Ca3 Si2 Sr1 in Pmc2_1, No. 26 was studied in PET-OMat-S+D3(BJ) (machine-learned potential), where its V/N equals 27.7 Å³/atom.
Within sX-LDA, a (001) slab of Cl2 I1 K1 in C2/c, No. 15 (13.0 Å film) is found to have a calculated band gap Eg of 3.09 eV.
A neutral As vacancy (site 2 of 3) in In6NAs5 in Cm (36-atom cell) was studied in DFT (r2SCAN), where its average outward movement of the atoms coordinating the defect site equals -0.272 Å and its greatest distance moved by any host atom equals 0.518 Å.
Within hybrid DFT (HSE06), Y on the Sr site (YSr) in Au1 P1 Sr1 in P2_13, No. 198 (1 in 8) is found to have a calculated widest band gap in the vicinity of the Fermi level of 1.011 eV and a calculated ε(lowest unoccupied) − ε(highest occupied) of 0.000 eV.
Within hybrid DFT (HSE06), a (10-10) slab of Al1 Ga2 Sb3 in P6_3mc, No. 186 (3.7 Å film) is found to have a calculated band gap Eg of 1.93 eV.
Within HISS, N6 S2 Te1 Zr6 in P-31m, No. 162 is found to have a calculated band gap Eg of 1.47 eV.
A (001) slab of Ba1 Ga1 Pt1 in P2_13, No. 198 (13.6 Å film) was studied in DFT-PBEsol, where its near-Fermi-level density of states (DOS, window half-width ≈ 0.2 eV) equals 0.590 states/eV per atom.
Within DFT-PBEsol, Ge1 Nb1 Si2 Ta2 Ti3 in Amm2, No. 38 is found to have a bulk modulus B0 of 184 GPa.